Calculations on a sheet of Br1 Tl1 (in-plane strain: +3.2%, biaxial) with PW91 yield a valence band maximum below the vacuum level of 5.70 eV. Calculations on a sheet of Bi1 In1 S1 Te2 with rSCAN (remark: doubtful) yield a valence band maximum below the vacuum level of 5.81 eV. With PBE, we obtain for a sheet of Cd1 Cl2 a valence band maximum below the vacuum level of 8.05 eV. Calculations on a sheet of GaAsP2 (-0.75% uniaxial strain along a shortest lattice vector) with r2SCAN (remark: doubtful) yield a valence band maximum below the vacuum level of 5.74 eV. With PBE, we obtain for a sheet of Bi2 Mn1 Se4 a valence band maximum below the vacuum level of 5.11 eV. Calculations on a sheet of Hf1 Pt2 S1 Se5 (uniaxially strained by -1% along a shortest lattice vector) with HSE06@PBE (remark: doubtful) yield a valence band maximum below the vacuum level of 5.94 eV. With PBE+D3(BJ), we obtain for a sheet of BSb (+1.2% biaxial strain in its plane) a valence band maximum below the vacuum level of 4.55 eV. With PBE, we obtain for a sheet of Bi2 S3 (uniaxially strained by +1.5% along a shortest lattice vector) a valence band maximum below the vacuum level of 6.47 eV. With HSE06@PBE, we obtain for a sheet of As1 N2 Sb1 a valence band maximum below the vacuum level of 5.45 eV. Calculations on a sheet of Cl2 Co1 with r2SCAN yield a valence band maximum below the vacuum level of 6.97 eV. Calculations on a sheet of Ca1 Cd1 Cl4 (uniaxial strain of -3% in the sheet plane, transverse to the shortest primitive vector) with HSE06 yield a valence band maximum below the vacuum level of 9.03 eV. With PBEsol, we obtain for a sheet of O4 Pb1 Sn3 (uniaxial strain of +1.6% in the sheet plane, transverse to the shortest primitive vector, no Poisson relaxation) (remark: doubtful) a valence band maximum below the vacuum level of 5.42 eV. With rVV10, we obtain for a sheet of WMoO6 (remark: doubtful) a valence band maximum below the vacuum level of 8.84 eV. Calculations on a sheet of Cd2 Cl6 Zn1 with r2SCAN+D3(BJ) yield a valence band maximum below the vacuum level of 8.12 eV. With LDA, we obtain for a sheet of Sr3SO6 a valence band maximum below the vacuum level of 4.56 eV. Calculations on a sheet of ZnCl2 with PBE yield a valence band maximum below the vacuum level of 7.89 eV.